Q: What does DFT (r2SCAN) give for tetragonal V4Cr3Ir in #123 (remark: metallic, and in good metals electrons carry most of the heat)?
A: The bulk modulus divided by modulus of rigidity is 1.53, the longitudinal wave velocity is 5.87 km/s, the transverse sound velocity is 3.47 km/s, the mean acoustic wave velocity is 3.85 km/s, the Debye temperature is 488 K and the minimum lattice thermal conductivity κ_min is 1.3 W m-1 K-1.

Q: What does DFT (r2SCAN) give for MgCu2Si in Cmcm (remark: metallic, and in good metals electrons carry most of the heat)?
A: The bulk modulus divided by modulus of rigidity is 2.73, the longitudinal wave velocity is 5.11 km/s, the transverse sound velocity is 2.54 km/s, the mean acoustic wave velocity is 2.85 km/s, the Debye temperature is 349 K and the minimum lattice thermal conductivity κ_min is 0.96 W m-1 K-1.

Q: What does DFT (r2SCAN) give for monoclinic Cu5Zn4Te3O18 in #15?
A: The bulk modulus divided by modulus of rigidity is 3.36, the longitudinal wave velocity is 5.52 km/s, the transverse sound velocity is 2.55 km/s, the mean acoustic wave velocity is 2.87 km/s, the Debye temperature is 382 K and the minimum lattice thermal conductivity κ_min is 1.2 W m-1 K-1.

Q: What does DFT (r2SCAN) give for orthorhombic Sc6TiIn5 in #65 (remark: metallic, and in good metals electrons carry most of the heat)?
A: The bulk modulus divided by modulus of rigidity is 2.05, the longitudinal wave velocity is 4.70 km/s, the transverse sound velocity is 2.55 km/s, the mean acoustic wave velocity is 2.85 km/s, the Debye temperature is 302 K and the minimum lattice thermal conductivity κ_min is 0.69 W m-1 K-1.